Calculated properties

## Co3 Mo1 Ni2 Pt2 (P-4m2), external pressure of 4 GPa
TM results
density of states within about 0.2 eV of the Fermi level: 0.875 states/eV per atom
spin polarisation near the Fermi level: -56.79 %
largest spin moment on one atom: 1.860 μB

## Ti5C2N3 (Immm), -3% biaxial strain in the (001) plane
GGA-PBEsol results
density of states within about 0.2 eV of the Fermi level: 0.337 states/eV per atom
energy relative to the unstrained cell: 35.74 meV/atom
mean in-plane stress, positive in tension: -20.85 GPa

## La2Ni4Sb2CN (C2/m), +1.5% uniaxial strain along [010]
rev-vdW-DF2 results
density of states within about 0.2 eV of the Fermi level: 0.704 states/eV per atom

## C40 TaSi2 (P6422), -1.5% biaxial strain in the (0001) plane
r²SCAN results
density of states within about 0.2 eV of the Fermi level: 0.354 states/eV per atom
energy relative to the unstrained cell: 9.424 meV/atom
mean in-plane stress, positive in tension: -7.051 GPa

## Ga1 Pt2 Sc1 (Cmcm)
GGA-PBEsol results
density of states within about 0.2 eV of the Fermi level: 0.452 states/eV per atom

## CdZn2BiSb (P-3m1), -1.5% biaxial strain in the (0001) plane, other dimensions held
r²SCAN results
density of states within about 0.2 eV of the Fermi level: 0.287 states/eV per atom
energy relative to the unstrained cell: 4.927 meV/atom
mean in-plane stress, positive in tension: -1.962 GPa

## Ca2 Ga1 Li4 Zn3 (P-4m2)
r²SCAN results
remark: doubtful
density of states within about 0.2 eV of the Fermi level: 0.474 states/eV per atom

## Ru2 Sc1 (Fd-3m)
DFT-LDA results
density of states within about 0.2 eV of the Fermi level: 1.042 states/eV per atom

## CoB (cobalt monoboride) (Pnma), shear strain of +1.5% between the [100] and [010] directions
r2SCAN-L results
remark: doubtful: the average over energy may be far from the value at the Fermi level itself, and can even change the other way
density of states within about 0.2 eV of the Fermi level: 0.216 states/eV per atom

## Hg1 In3 Sr1 (I4mm)
TM results
density of states within about 0.2 eV of the Fermi level: 0.262 states/eV per atom

## B2 TiRu (Pm-3m), -1.5% uniaxial strain along [111]
WC results
density of states within about 0.2 eV of the Fermi level: 0.266 states/eV per atom
mean Fermi velocity: 6.832 10⁵ m/s
energy relative to the unstrained cell: 2.792 meV/atom
uniaxial stress, positive in tension: -3.859 GPa

## C11b Cr<sub>2</sub>Al (I4/mmm), external pressure of 6 GPa
HSE results
density of states within about 0.2 eV of the Fermi level: 0.455 states/eV per atom
mean Fermi velocity: 5.031 10⁵ m/s